[r2SCAN+rVV10] Co(0001) (clean surface), P atom (bonded to 3 H, and to 2 Co of the surface) of intact adsorbed PH3, adsorbed at a surface density of 1.19 × 10¹⁴ per cm² (remark: at best metastable, as a reacted form is lower): shortest bond length P-H = 1.42 Å, longest bond length P-H = 1.64 Å, shortest bond length P-Co (to the surface) = 2.17 Å, longest bond length P-Co (to the surface) = 2.20 Å, height above the adsorbate-free surface's top heavy atom = 1.9 Å